Calculated properties

Calculations on Pt2TeCl2 (Ibam, No. 72) with derived from perturbation theory for the dielectric response (r2SCAN) yield a difference between the two highest principal refractive indices of 0.670.

With r2SCAN meta-GGA, we obtain for TlTaS3 (Pnma, No. 62) a highest hole effective mass in any crystal direction of 1.33 mₑ, an energy separation to the next band at the valence band maximum of 0.23 eV, a smallest vertical gap to the next band up among states near the conduction band edge of 0.00 eV, a minimum splitting between the top two valence bands near the VBM of 0.06 eV, a splitting between the spin-up and spin-down conduction band minima of 0.00 eV and an abs(E_v↑ − E_v↓) of 0.00 eV.

Calculations on BaAg2Se2 (P-3m1, No. 164) with HSE06 hybrid DFT yield a calculated band gap E_g of 1.6 eV.

With r2SCAN+rVV10, we obtain for Cs2K2TiO4 (I-42m) a magnetic moment per atom of 0.0 Bohr magnetons per atom.

Calculations on MgPtGe (Pnma, No. 62) with r2SCAN, for the best-conducting or the mean polarisation (remark: above a zero of ε1 at 3.18 eV that is too damped to count) yield a lowest plasmon energy ħω_p (highest-conductivity or averaged polarization) of 15.84 eV.

With r2SCAN+rVV10, we obtain for CsSCN (Pnma, No. 62) a formation energy per atom of -0.6 eV/atom. In experiments on CsSCN (Pnma), the formation enthalpy is -50 kcal/mol (298 K, thiocyanate).

Calculations on K2TlAsOS2 (Cm, No. 8) with r2SCAN meta-GGA yield a formation energy per atom of -1.1 eV/atom.

With r2SCAN meta-GGA, we obtain for MgSc2O4 (Pnma) a highest hole effective mass in any crystal direction of 4.86 mₑ, an energy separation to the next band at the valence band maximum of 0.18 eV, a smallest vertical gap to the next band up among states near the conduction band edge of 0.00 eV, a minimum splitting between the top two valence bands near the VBM of 0.02 eV, a splitting between the spin-up and spin-down conduction band minima of 0.00 eV and an abs(E_v↑ − E_v↓) of 0.00 eV.

Calculations on delafossite AgRhO2 with r2SCAN meta-GGA yield a calculated minimum direct band gap of 1.11 eV.

With r2SCAN+rVV10, we obtain for GaAlCl4 (I41/a, No. 88) a ρ of 2.55 g/cc, an energy relative to the most stable decomposition products of 37 meV per atom and an energy of cohesion of 3.51 eV/atom.

Calculations on rhombohedral CsPbF3 with at 0 K, r2SCAN yield a max. clamped EO coefficient r_ij of 9.32 pm/V, a clamped n³r along the optimal direction of 43.3 pm/V and a largest clamped electro-optic figure of merit n³r/ε with ε along the field of 3.17 pm/V.

With r2SCAN meta-GGA, we obtain for LuRhCd4 (F-43m, No. 216) a magnetic moment per atom of 0.0 Bohr magnetons per atom.

Calculations on Ca2MnH6 (Fm-3m, No. 225) with r2SCAN meta-GGA yield a ρ of 2.65 g/cc, an energy relative to the most stable decomposition products of -58 meV per atom and an energy of cohesion of 2.90 eV/atom.

Calculations on NaLi3(SO4)2 (P3, No. 143) with r2SCAN, of the electrons alone, at long wavelengths yield a refractive index n of 1.521 and a birefringence of 0.005.

Calculations on LuAg3Sc2S6 (P-31m, No. 162) with r2SCAN+rVV10 yield a magnetic moment per atom of 0.0 Bohr magnetons per atom.

With r2SCAN meta-GGA, we obtain for La3BN3F3 (P63/m) a formation energy per atom of -2.8 eV/atom.

Calculations on CaGa2As2 (R-3m, No. 166) with G0W0 from r2SCAN yield a min. E_g^dir (G0W0, r2SCAN start) of 0.65 eV and a r2SCAN-based G0W0 direct–fundamental gap difference of 0.06 eV.

With r2SCAN meta-GGA, we obtain for BiSCl (Pnma, No. 62) an electron effective mass of 0.52 mₑ.

With r2SCAN+rVV10, we obtain for RbAu3Te2 (P-3m1) a ρ of 8.07 g/cc, an energy relative to the most stable decomposition products of 60 meV per atom and an energy of cohesion of 3.22 eV/atom.

With r2SCAN+rVV10, we obtain for K5NaO2Cl2 (Amm2, No. 38) a hydrostatic piezoelectric strain constant of 2.1 pC/N, a lowest principal piezoelectric d coefficient (E ∥ polar axis) of -4.3 pC/N, a largest shear piezoelectric strain constant of 31.0 pC/N and a k²_max (thickness-shear mode) of 8.5 %.

Calculations on Hf3PdPt2Sn3 (P3m1, No. 156) (temperature: 300) with self-consistent phonons (a learned potential corrected by r2SCAN+rVV10, on DFT's structure as the potential relaxed it when warm) yield a lowest static phonon frequency in the supercell at 300 K (SCPH, r2SCAN-corrected potential) of 32 1/cm, a static frequency of the softest cell-doubling mode at 300 K (SCPH, r2SCAN-corrected potential) of 32 1/cm, a static frequency of the lowest Γ-point optical phonon at 300 K from SCPH with an r2SCAN-corrected potential of 63 1/cm, a lowest optical ω_static(Γ), if polar (SCPH, 300 K, r2SCAN-corrected MLP) of 63 1/cm, an anharmonicity measure σ at 300 K from SCPH with an r2SCAN+rVV10-corrected potential of 0.14 and a volume at 300 K from SCPH with an r2SCAN-corrected machine-learned potential of 21.14 Å³/atom.

With r2SCAN+rVV10, we obtain for Be2B3P7O24 (P2, No. 3) a lowest zone-center optical phonon frequency of 58 1/cm and a maximum zone-center phonon frequency with LO-TO splitting of 1356 1/cm.

Calculations on AcNiSn2 (Cmcm, No. 63) with linear response in PBEsol yield an electron-phonon coupling strength of 0.35.

With r2SCAN meta-GGA, we obtain for Pt4Cu4Zn (I4/mmm, No. 139) a ρ of 14.94 g/cc, an energy relative to the most stable decomposition products of 99 meV per atom, an energy of cohesion of 4.60 eV/atom and a N(E_F) of 0.52 per eV per atom.